First-principles data

Mo₂V₂S₇Se (space group P3m1) by LDA -> density of electronic states g(E) within roughly 0.4 eV on either side of the Fermi level 0.329 states/eV per atom, spin polarization near E_F -11.20 %, highest spin magnetic moment among all atomic sites 0.781 μB
HfPt3Se6Te2 (space group P3m1), Bi substituting for Se (site 2 of 6), 1 in 18 by rev-vdW-DF2 -> density of electronic states g(E) within roughly 0.4 eV on either side of the Fermi level 0.306 states/eV per atom
CoPt₄Ni₃Si₄ (space group Pm), neutral hydrogen at an interstitial site (Hᵢ), 24-atom simulation cell by optB88-vdW -> density of electronic states g(E) within roughly 0.4 eV on either side of the Fermi level 0.262 states/eV per atom
B₄NP₂As (space group Cm), substitutional silicon impurity at the boron site (SiB) (next to 3 As and 1 P), 1 out of 16 by r2SCAN+SOC -> density of electronic states g(E) within roughly 0.4 eV on either side of the Fermi level 0.119 states/eV per atom
MgCu2O3 (space group Pmmn), Na substituting for Cu, 12.5% Na by PBEsol -> density of electronic states g(E) within roughly 0.4 eV on either side of the Fermi level 0.358 states/eV per atom
Ta₂Ru (space group P-3m1), substitutional niobium impurity at the tantalum site (NbTa) (next to 5 Ru and 3 Ta), 1 out of 24 by HISS -> density of electronic states g(E) within roughly 0.4 eV on either side of the Fermi level 0.251 states/eV per atom
Zr₅NbCN₅ (space group P4/mmm) by HSE06 -> density of electronic states g(E) within roughly 0.4 eV on either side of the Fermi level 0.232 states/eV per atom
Ta₃V₃Pt₂ (space group R32) by PBEsol -> density of electronic states g(E) within roughly 0.4 eV on either side of the Fermi level 1.168 states/eV per atom, energy of mixing ΔE_mix (reference states: V₃Pt and Ta₃Pt, both in space group Pm-3n) 14.75 meV atom⁻¹
molybdenum mononitride (space group P6₃/mmc), substitutional lutetium impurity at the molybdenum site (LuMo) (site 1 of 2), 6.25% Lu doping by r2SCAN -> density of electronic states g(E) within roughly 0.4 eV on either side of the Fermi level 0.383 states/eV per atom
Zr3MoSi2 (space group Pmc21) by r2SCAN -> density of electronic states g(E) within roughly 0.4 eV on either side of the Fermi level 0.659 states/eV per atom
Ba3ZrRu2O9 (space group P63/mmc) by SOGGA -> density of electronic states g(E) within roughly 0.4 eV on either side of the Fermi level 0.481 states/eV per atom
Mg₂Zr₂Ti (space group I4/mmm) by HSE06 -> density of electronic states g(E) within roughly 0.4 eV on either side of the Fermi level 0.520 states/eV per atom
Ti₄C₃Sb (space group C2/m) by PBEsol -> density of electronic states g(E) within roughly 0.4 eV on either side of the Fermi level 0.558 states/eV per atom
La₂Pt₂Ge₃ (space group P2₁/m), substitutional arsenic impurity at the germanium site (AsGe) (3-fold site), 1 out of 12 by PBEsol -> density of electronic states g(E) within roughly 0.4 eV on either side of the Fermi level 0.406 states/eV per atom
β1-Cu3Al (space group Fm-3m), Pd substituting for Al, 1 in 8 by MS-PBEl -> density of electronic states g(E) within roughly 0.4 eV on either side of the Fermi level 0.267 states/eV per atom
ZrTa₄Nb₃N₈ (space group P3m1), substitutional carbon impurity at the nitrogen site (CN) (site 7 of 8), 4.17% C doping by r2SCAN -> density of electronic states g(E) within roughly 0.4 eV on either side of the Fermi level 0.260 states/eV per atom
Pt₅PdGe₂Si (space group Cm) by rev-vdW-DF2 -> density of electronic states g(E) within roughly 0.4 eV on either side of the Fermi level 0.224 states/eV per atom
PtPd₂Ge₄ (space group R-3m), substitutional gold impurity at the platinum site (AuPt), 1 out of 4 by BEEF-vdW -> density of electronic states g(E) within roughly 0.4 eV on either side of the Fermi level 0.361 states/eV per atom
Ta2AlC MAX phase (space group P63/mmc), Cd substituting for Al, 1 in 8 by HSE06 -> density of electronic states g(E) within roughly 0.4 eV on either side of the Fermi level 0.264 states/eV per atom
Ti₆Ga₂N (space group P4/mmm), neutral gallium-on-titanium antisite defect (GaTi) (14-fold site), 36-atom simulation cell by HISS -> density of electronic states g(E) within roughly 0.4 eV on either side of the Fermi level 0.633 states/eV per atom
YNi₃AuB (space group P-31m), substitutional selenium impurity at the boron site (SeB), 1 out of 6 by HSE03 -> density of electronic states g(E) within roughly 0.4 eV on either side of the Fermi level 0.368 states/eV per atom
In₃Ga₃N₄As₂ (space group Cm), neutral vacancy on the indium sublattice (VIn) (next to 1 As and 3 N), 36-atom simulation cell by r2SCAN -> density of electronic states g(E) within roughly 0.4 eV on either side of the Fermi level 0.115 states/eV per atom
Ta₂Ni₅ (space group C2/c), neutral vacancy on the nickel sublattice (VNi) (11-fold site), 28-atom simulation cell by HSE06 -> density of electronic states g(E) within roughly 0.4 eV on either side of the Fermi level 0.573 states/eV per atom
NiCu₅Al₄ (space group Cm), neutral vacancy on the aluminum sublattice (VAl) (next to 2 Al, 8 Cu and 1 Ni), 30-atom simulation cell by LDA -> density of electronic states g(E) within roughly 0.4 eV on either side of the Fermi level 0.342 states/eV per atom
Hf3Cu4Si4 (space group C2/m) by PBEsol -> density of electronic states g(E) within roughly 0.4 eV on either side of the Fermi level 0.393 states/eV per atom
Cu3Au-type MnPt₃ by SOGGA -> density of electronic states g(E) within roughly 0.4 eV on either side of the Fermi level 0.843 states/eV per atom, spin polarization near E_F 39.94 %, highest spin magnetic moment among all atomic sites 3.681 μB; vs experimental value: ordered moment = 3.6 μB (for Mn)
WCo₂Al (space group P4/mmm) by r2SCAN+SOC -> density of electronic states g(E) within roughly 0.4 eV on either side of the Fermi level 0.482 states/eV per atom
Sr₂MgAu₄Ge₃ (space group P-4m2) by HSE03 -> density of electronic states g(E) within roughly 0.4 eV on either side of the Fermi level 0.359 states/eV per atom
B27-titanium monoboride by r2SCAN-L -> density of electronic states g(E) within roughly 0.4 eV on either side of the Fermi level 0.527 states/eV per atom
SrCu₃Ge₂ (space group P6₃/mmc) by r2SCAN+rVV10 -> density of electronic states g(E) within roughly 0.4 eV on either side of the Fermi level 0.379 states/eV per atom
AgSnBi (space group F-43m) by PBEsol -> density of electronic states g(E) within roughly 0.4 eV on either side of the Fermi level 0.376 states/eV per atom, G_H 7.91 GPa, VRH Young's modulus 22.79 GPa, C11 86.69 GPa, C12 53.67 GPa, C44 4.59 GPa
Sc₃Pt₂Al (space group C2/m), substitutional gallium impurity at the aluminum site (GaAl), 1 out of 6 by PBEsol -> density of electronic states g(E) within roughly 0.4 eV on either side of the Fermi level 0.616 states/eV per atom